1. Sb₂S in P-3m1: r²SCAN+rVV10 orbital-resolved DOS at EF for Sb 5s (eV⁻¹ per Sb atom) 0.005, orbital-resolved DOS at EF for Sb 5p (eV⁻¹ per Sb atom) 0.045, orbital-resolved DOS at EF for S 3p (eV⁻¹ per S atom) 0.011
2. MoPd14Cu in P4/mmm: DFT-r2SCAN orbital-resolved DOS at EF for Mo 4d (eV⁻¹ per Mo atom) 1.59, orbital-resolved DOS at EF for Pd 4d (eV⁻¹ per Pd atom) 0.86, orbital-resolved DOS at EF for Cu 3d (eV⁻¹ per Cu atom) 0.24
3. SrAgZnSi₂ in I-4m2: DFT-r2SCAN orbital-resolved DOS at EF for Sr 4d (eV⁻¹ per Sr atom) 0.24, orbital-resolved DOS at EF for Ag 4d (eV⁻¹ per Ag atom) 0.063, orbital-resolved DOS at EF for Zn 3d (eV⁻¹ per Zn atom) 0.010, orbital-resolved DOS at EF for Si 3p (eV⁻¹ per Si atom) 0.30
4. LaRh₂Cu₄ in I4/mmm: DFT-r2SCAN orbital-resolved DOS at EF for La 5d (eV⁻¹ per La atom) 0.49, orbital-resolved DOS at EF for La 4f (eV⁻¹ per La atom) 0.038, orbital-resolved DOS at EF for Rh 4d (eV⁻¹ per Rh atom) 0.64, orbital-resolved DOS at EF for Cu 3d (eV⁻¹ per Cu atom) 0.10
5. VAuZn in Cmcm: DFT-r2SCAN orbital-resolved DOS at EF for V 3d (eV⁻¹ per V atom) 1.13, orbital-resolved DOS at EF for Au 5d (eV⁻¹ per Au atom) 0.11, orbital-resolved DOS at EF for Zn 3d (eV⁻¹ per Zn atom) 0.012
6. La₆Sb₂AsSe₃ in C2/m: r²SCAN+rVV10 orbital-resolved DOS at EF for Se 4p (eV⁻¹ per Se atom) 0.053
7. Ni3(O2)4 in R-3: r²SCAN+U orbital-resolved DOS at EF for Ni 3d (eV⁻¹ per Ni atom) 0.19, orbital-resolved DOS at EF for O 2p (eV⁻¹ per O atom) 0.36
8. Sc2Rh3Al9 in C2/c: DFT-r2SCAN orbital-resolved DOS at EF for Sc 3d (eV⁻¹ per Sc atom) 0.73, orbital-resolved DOS at EF for Rh 4d (eV⁻¹ per Rh atom) 0.26, orbital-resolved DOS at EF for Al 3p (eV⁻¹ per Al atom) 0.22
9. MgSc2NbN4 in P2/m: DFT-r2SCAN orbital-resolved DOS at EF for Sc 3d (eV⁻¹ per Sc atom) 0.17, orbital-resolved DOS at EF for Nb 4d (eV⁻¹ per Nb atom) 0.57, orbital-resolved DOS at EF for N 2p (eV⁻¹ per N atom) 0.071
10. Sc₆SbSe₅ in C2/m: DFT-r2SCAN orbital-resolved DOS at EF for Sc 3d (eV⁻¹ per Sc atom) 0.96, orbital-resolved DOS at EF for Sb 5s (eV⁻¹ per Sb atom) 0.004, orbital-resolved DOS at EF for Sb 5p (eV⁻¹ per Sb atom) 0.12, orbital-resolved DOS at EF for Se 4p (eV⁻¹ per Se atom) 0.058
11. Hf₃NiGa₂Al₃ in P-62m: DFT-r2SCAN orbital-resolved DOS at EF for Hf 5d (eV⁻¹ per Hf atom) 1.11, orbital-resolved DOS at EF for Ni 3d (eV⁻¹ per Ni atom) 0.65, orbital-resolved DOS at EF for Ga 4s (eV⁻¹ per Ga atom) 0.018, orbital-resolved DOS at EF for Ga 4p (eV⁻¹ per Ga atom) 0.23, orbital-resolved DOS at EF for Al 3p (eV⁻¹ per Al atom) 0.22
12. Ca₂Pd₅In in I4/mmm: DFT-r2SCAN orbital-resolved DOS at EF for Ca 3d (eV⁻¹ per Ca atom) 0.11, orbital-resolved DOS at EF for Pd 4d (eV⁻¹ per Pd atom) 0.12, orbital-resolved DOS at EF for In 5s (eV⁻¹ per In atom) 0.027, orbital-resolved DOS at EF for In 5p (eV⁻¹ per In atom) 0.50